First-principles data

| crystal | symmetry | case | theory | result |
|---|---|---|---|---|
| HfTaN2 | I41/amd, No. 141 | - | HSE06 | density of states N(E) averaged over approximately EF ± 0.2 eV 0.326 states/eV per atom |
| Ti2Se | P63/mmc, No. 194 | - | r2SCAN | density of states N(E) averaged over approximately EF ± 0.2 eV 0.658 states/eV per atom |
| ZnSi3 | P-6m2 | - | LDA | density of states N(E) averaged over approximately EF ± 0.2 eV 0.380 states/eV per atom; ⟨vF⟩ 11.57 10⁵ m/s |
| PtAg3 | Pm-3m | - | r²SCAN+SOC | density of states N(E) averaged over approximately EF ± 0.2 eV 0.304 states/eV per atom; ⟨vF⟩ 8.924 10⁵ m/s |
| Zr4AlC2As | P-6m2, No. 187 | - | HSE06 | density of states N(E) averaged over approximately EF ± 0.2 eV 0.379 states/eV per atom |
| GdSnS | P4/nmm, No. 129 | - | MS-PBEl | density of states N(E) averaged over approximately EF ± 0.2 eV 0.404 states/eV per atom; spin polarisation in the vicinity of the Fermi level -13.12 %; highest spin moment of any atom 6.857 μB |
| BaPtZn2Si | I4mm, No. 107 | on the lattice of BaPtZn2Ge | PBEsol | density of states N(E) averaged over approximately EF ± 0.2 eV 0.431 states/eV per atom; polarization-averaged intraband plasma energy 4.402 eV; bare in-plane plasma frequency ωp,ab 4.101 eV; c-axis unscreened plasma energy 4.949 eV; direction-averaged resistivity scaling figure of merit (ρ0λ) 17.48 10⁻¹⁶ Ω m²; in-plane ρ0 × λ (⊥ c) 17.30 10⁻¹⁶ Ω m² |
| YRhPtZn | F-43m | - | PBEsol+SOC | density of states N(E) averaged over approximately EF ± 0.2 eV 0.492 states/eV per atom; ⟨vF⟩ 4.043 10⁵ m/s |
| BaLaPd2As2 | P-3m1 | - | LDA | density of states N(E) averaged over approximately EF ± 0.2 eV 0.296 states/eV per atom |
| CaAu2In | Fm-3m | - | PBEsol | density of states N(E) averaged over approximately EF ± 0.2 eV 0.378 states/eV per atom; ⟨vF⟩ 9.858 10⁵ m/s; Hill-averaged shear modulus GH 20.75 GPa; aggregate Young's modulus Y (VRH) 57.14 GPa; second-order elastic constant C11 94.50 GPa; second-order elastic constant C12 68.40 GPa |
| Pd3Al | I4/mmm | - | MS-PBEl | density of states N(E) averaged over approximately EF ± 0.2 eV 0.519 states/eV per atom; ⟨vF⟩ 4.777 10⁵ m/s |
| Mg2Pd3Zn | P4/mmm, No. 123 | - | optB88-vdW | density of states N(E) averaged over approximately EF ± 0.2 eV 0.329 states/eV per atom |
| Ti3NbCu2 | P4/mmm | - | PBEsol+SOC | density of states N(E) averaged over approximately EF ± 0.2 eV 1.485 states/eV per atom |
| MoSi2-type Cr2Al | - | - | SCAN | density of states N(E) averaged over approximately EF ± 0.2 eV 0.721 states/eV per atom; ⟨vF⟩ 3.266 10⁵ m/s |
| V3Ru | Immm, No. 71 | - | HSE06 | density of states N(E) averaged over approximately EF ± 0.2 eV 0.467 states/eV per atom; ⟨vF⟩ 5.284 10⁵ m/s |
| Ni4Zn3Al | I4/mmm, No. 139 | on the lattice of Pt4Zn3Al | HSE06 | density of states N(E) averaged over approximately EF ± 0.2 eV 0.282 states/eV per atom |
| Y2Ir6B | Fm-3m, No. 225 | - | HSE06 | density of states N(E) averaged over approximately EF ± 0.2 eV 0.336 states/eV per atom |
| Li3Ga | Fm-3m | - | rMS-RPBEl | density of states N(E) averaged over approximately EF ± 0.2 eV 0.397 states/eV per atom; ⟨vF⟩ 8.218 10⁵ m/s |
| MgNbCuNi | F-43m, No. 216 | on the lattice of MgNbIrNi | WC | density of states N(E) averaged over approximately EF ± 0.2 eV 0.497 states/eV per atom; ⟨vF⟩ 2.700 10⁵ m/s; highest spin moment of any atom 0.000 μB |
| CaLaPdZn2 | Imm2 | +2.4% biaxial strain in the (100) plane, other dimensions held | r2SCAN | density of states N(E) averaged over approximately EF ± 0.2 eV 0.675 states/eV per atom; ΔE vs. the undeformed cell 9.856 meV atom⁻¹; mean biaxial stress (tension positive) 2.704 GPa |
| Zr3Rh2NiGa3 | P-62m, No. 189 | - | HISS | density of states N(E) averaged over approximately EF ± 0.2 eV 0.227 states/eV per atom |
| CaMgAgY | F-43m | +1.2% uniaxial strain along [110] | LDA | density of states N(E) averaged over approximately EF ± 0.2 eV 0.774 states/eV per atom; ⟨vF⟩ 3.966 10⁵ m/s |
| NiAs-type ScTe | - | -1% biaxial strain in the (11-20) plane | LDA | density of states N(E) averaged over approximately EF ± 0.2 eV 0.773 states/eV per atom; ΔE vs. the undeformed cell 1.998 meV atom⁻¹; mean biaxial stress (tension positive) -1.334 GPa |
| delta-Pd2Al3 | P-3m1, No. 164 | +2% biaxial strain in the (11-20) plane, other dimensions held | SCAN | density of states N(E) averaged over approximately EF ± 0.2 eV 0.220 states/eV per atom; ΔE vs. the undeformed cell 12.82 meV atom⁻¹; mean biaxial stress (tension positive) 6.419 GPa |